DFT results

| crystal | system | method | remark | total energy with respect to the polar structure [meV per 4-atom cell] |
|---|---|---|---|---|
| single layer of SnS-type SnTe | in a form with no polar shift, on the polar form's lattice | r²SCAN+rVV10 | not checked against measurements | 15.22 |
| an SnS-type monolayer of SnSe | at +4% strain along the zigzag axis with the other axis held, in a form with no polar shift, on the polar form's lattice | HSE06 on r²SCAN+rVV10 geometries | not checked against measurements | 79.71 |
| single layer of SnS-type GeSe | at +4% strain along the zigzag axis with the other axis held, in a form with no polar shift, on the polar form's lattice | HSE06 on r²SCAN+rVV10 geometries | not checked against measurements | 495.89 |
| monolayer SnS in the SnS-type structure | at +2% strain along the zigzag axis with the other axis held, in a form with no polar shift, on the polar form's lattice | LDA | not checked against measurements; the polar form has no barrier to reversal | 1.31 |